DFT results

## CGa₂ReW₃ (Fd3̄m, No. 227)
GGA-PBEsol results
volume: 13 Å³ per atom

## Cr₅MgMnTe₈ (C2/m, No. 12)
r²SCAN results
volume: 25 Å³ per atom

## RbHf3NbN5 (R3m)
r²SCAN results
volume: 13 Å³ per atom

## AlCa₂O₉V₂ (P2₁/m, No. 11)
r²SCAN+U results
volume: 12 Å³ per atom

## GaO₂Rb (I4̄2d, No. 122)
HSE results
volume: 16 Å³ per atom

## Ti2AgC (Pmmn)
r²SCAN results
volume: 14 Å³ per atom

## Mo₃Sc (P4/nmm, No. 129)
GGA-PBEsol results
volume: 17 Å³ per atom

## K₂Mo₃S₁₃ (P31m, No. 157)
vdW-DF3-opt2 results
volume: 27 Å³ per atom

## MoB2O4 (I-42d)
r²SCAN+U results
volume: 10 Å³ per atom

## CeLaN₅PSc (Fmmm, No. 69)
r²SCAN results
volume: 12 Å³ per atom

## C₂SnTa₂Zr (R3̄m, No. 166)
r²SCAN results
volume: 15 Å³ per atom

## ScNi4Ge (F-43m)
r²SCAN results
volume: 13 Å³ per atom

## AsIn₂LiSe₂ (I4̄m2, No. 119)
r²SCAN+rVV10 results
volume: 27 Å³ per atom

## Cu₄Pd₄PtZn (R3m, No. 160)
HSE06+D3 results
volume: 13 Å³ per atom

## C₂Hf₂TaTe (P3̄m1, No. 164)
r²SCAN results
volume: 15 Å³ per atom

## Hf3Os2AuIn (Cmmm)
revTPSS results
volume: 18 Å³ per atom